1. amorphous InGaZnO4 (cooled at 270 K/ps), O atom (bonded to 1 Ga and 3 Zn at 1.87 to 2.12 Å), defect-free, quenched sample 3: HSE06 on r2SCAN geometries (remark: such values missed their lab check; a learned potential made the glass) oxygen-17 quadrupolar coupling C_Q 2.10 MHz